dissociation of aqueous [Pt(NH₃)₃(H₂O)]²⁺ into [Pt(NH₃)₃(OH)]⁺ and H⁺
functional: DLPNO-CCSD(T)/CBS//B3LYP-D4 plus ωB97M-V/SMD solvation with no outer waters and a literature proton hydration energy
remark: the same calculation in ωB97M-V/SMD missed its lab check; the method's mean absolute error on like measurements is 4.4 log units
pK_a at 25 °C: 4.0

the aqueous equilibrium [Au(C3H4N2)(H2O)3]³⁺ ⇌ [Au(C3H4N2)(OH)(H2O)2]²⁺ + H⁺, ligand, in any protonation state: pyrazole
functional: r2SCAN-D4/SMD//B3LYP-D4 with no outer waters and a literature proton hydration energy
remark: the same calculation in ωB97M-V/SMD missed its lab check; the method's mean absolute error on like measurements is 4.0 log units
pK_a at 25 °C: -17.2

aqueous dissociation ([Sc(C₂H₇O₇P₂)(H₂O)₆]^2+ = [Sc(C₂H₆O₇P₂)(H₂O)₅]^+ + H₂O + H^+), ligand, in any protonation state: 1-hydroxyethane-1,1-diphosphonate
functional: LC-ωPBE-D3(BJ)/SMD//B3LYP-D4 with no outer waters and a literature proton hydration energy
remark: the same calculation in ωB97M-V/SMD missed its lab check; the method's mean absolute error on like measurements is 4.1 log units
pK_a at 25 °C: -5.4

[Mg(C₂H₅O₇P₂)(H₂O)₄]⁻ = [Mg(C₂H₄O₇P₂)(H₂O)₄]²⁻ + H⁺ (aqueous), ligand, in any protonation state: 1-hydroxyethane-1,1-diphosphonate
functional: PBE0-D3(BJ)/SMD//B3LYP-D4 with 12 explicit outer waters
remark: the same calculation in ωB97M-V/SMD missed its lab check; the method's mean absolute error on like measurements is 2.2 log units
pK_a at 25 °C: 6.2